Formula; Method; Result
hexagonal Pt2B(0001) on a cubic C(111) substrate; r²SCAN+rVV10; smallest cross-interface atomic separation 2.14 Å
hexagonal Cr2AlC(0001) on a tetragonal HfO2(001) substrate, fit 2; r²SCAN+rVV10; "smallest cross-interface atomic separation 1.90 Å; interface dipole 0.0950 eV"
cubic Al(111) on a rhombohedral BaSnF6(11-20) substrate; r²SCAN+rVV10; "smallest cross-interface atomic separation 2.15 Å; interface dipole 0.363 eV"
hexagonal PtSn(10-10) on an orthorhombic Sr2Ta2O7(010) substrate; r²SCAN+rVV10; "smallest cross-interface atomic separation 2.23 Å; interface dipole 0.781 eV"
Fm-3m TaN(100) on Pnma CaZrO3(100); r²SCAN+rVV10; "smallest cross-interface atomic separation 2.03 Å; interface dipole 0.216 eV"
P-6m2 MoP(0001) on 4H SiC(0001)A, fit 3; r²SCAN+rVV10; "smallest cross-interface atomic separation 2.26 Å; interface dipole 0.620 eV"
cubic Pt(111) on a cubic PbF2(111) substrate, fit 2; r²SCAN+rVV10; "smallest cross-interface atomic separation 2.09 Å; interface dipole 0.348 eV"
R-3c NdAlO3(01-12) on Cm AlGa3N4(010) [wurtzite (11-20)]; r²SCAN+rVV10; smallest cross-interface atomic separation 1.77 Å
hexagonal V2AlC(10-10) on a tetragonal GeO2(100) substrate; r²SCAN+rVV10; "smallest cross-interface atomic separation 1.76 Å; interface dipole -1.40 eV"
hexagonal MnAs(10-10) on a hexagonal BN(0001) substrate; r²SCAN+rVV10; "smallest cross-interface atomic separation 3.38 Å; interface dipole 0.236 eV"
cubic Pt(110) on a monoclinic MgV2O6(001) substrate; r²SCAN+rVV10; "smallest cross-interface atomic separation 2.02 Å; interface dipole 0.436 eV"
P63/m Ti3Se4(10-10) on P63mc AlN(11-20); r²SCAN+rVV10; "smallest cross-interface atomic separation 1.97 Å; interface dipole -0.0907 eV"
hexagonal LaCu2(10-11) on a cubic BaSnO3(100) substrate; r²SCAN+rVV10; "smallest cross-interface atomic separation 2.40 Å; interface dipole -0.665 eV"
tetragonal TiAl3(112) on a cubic BN(110) substrate; r²SCAN+rVV10; "smallest cross-interface atomic separation 1.95 Å; interface dipole -0.771 eV"
P-3m1 SiTe2(0001) on F-43m ZnS(111)A; r²SCAN+rVV10; "smallest cross-interface atomic separation 3.02 Å; interface dipole -0.396 eV"
cubic Ta3Al2C(100) on a monoclinic InNbO4(010) substrate; r²SCAN+rVV10; "smallest cross-interface atomic separation 1.84 Å; interface dipole 0.444 eV"
cubic HoAs(100) on an orthorhombic NaAlF4(010) substrate; r²SCAN+rVV10; "smallest cross-interface atomic separation 2.79 Å; interface dipole 0.989 eV"
cubic NiAl(110) on an orthorhombic SrHfO3(010) substrate, fit 3; r²SCAN+rVV10; "smallest cross-interface atomic separation 1.91 Å; interface dipole 3.90 eV"
tetragonal Ti5Si4(001) on a monoclinic HfO2(11-1) substrate; r²SCAN+rVV10; "smallest cross-interface atomic separation 1.86 Å; interface dipole -0.120 eV"
tetragonal TiAlN2(001) [rock salt (100)] on a rhombohedral GaF3(11-20) substrate; r²SCAN+rVV10; "smallest cross-interface atomic separation 1.75 Å; interface dipole -3.59 eV"
trigonal AlPO4(0001) on a trigonal SiO2(10-10) substrate, fit 2; r²SCAN+rVV10; smallest cross-interface atomic separation 1.67 Å
hexagonal Ti2GaN(10-10) on a cubic InSb(110) substrate; r²SCAN+rVV10; "smallest cross-interface atomic separation 2.69 Å; interface dipole -0.522 eV"
hexagonal Zr3Al3C5(0001) on a cubic BaSnO3(100) substrate; r²SCAN+rVV10; "smallest cross-interface atomic separation 1.80 Å; interface dipole -0.433 eV"
cubic BaNbO3(100) on an orthorhombic SrHfO3(010) substrate; r²SCAN+rVV10; "smallest cross-interface atomic separation 2.03 Å; interface dipole 1.66 eV"